TiZrN2 (P-6m2) by PET-MAD-S 1.6 (machine-learned potential) -> average volume per atom 11 Å³/atom